Computed values

RhCo in P-6m2, +2% biaxial strain in the (0001) plane, other dimensions held
functional: PBEsol
net magnetization: 1.28 μB per atom